Simulation summary

| formula | space group | case | functional | d_min(Te–Se), q = +2 [Å] | Te dopant offset from the lattice site at q = +2 [Å] |
|---|---|---|---|---|---|
| MgZnSe2 | P-4m2 | Te on Se's site, an ordered alloy | DD-RSH-CAM | 2.60 | 0.72 |